r2SCAN with HSE06 band edges run on AgCuO2 (No. 12), point defect V_Ag, chemical potentials set by the host's decomposition products finished: formation energy ΔE_f with the Fermi level at the center of the bandgap = 1.13 eV